DFT results

Task: estimate the r2SCAN+rVV10 result for a free-standing (110) slab of polar orthorhombic (Pca21) HfO2 with 8 cation layers (bulk P along [001], NH3 surface density of 1 per 36 Å² on each of the two faces) (remark: not checked against measurements).
Answer: interlayer separation Δz between cation planes 1 and 2 (plane 1 at the surface, two-face average) 1.443 Å, interlayer separation Δz between cation planes 2 and 3 (plane 1 at the surface, two-face average) 2.119 Å, interlayer separation Δz between cation planes 3 and 4 (plane 1 at the surface, two-face average) 1.536 Å and interlayer separation Δz between cation planes 4 and 5 (plane 1 at the surface, two-face average) 2.071 Å

Task: estimate the r2SCAN+rVV10 result for a free-standing (100) film of 2 cation layers cut from polar orthorhombic (Pca21) ZrO2 (polar axis c, with 2 × (O replaced by 2 F) on each face per 26 Å² cell) (remark: not checked against measurements).
Answer: interlayer separation Δz between cation planes 1 and 2 (plane 1 at the surface, two-face average) 2.682 Å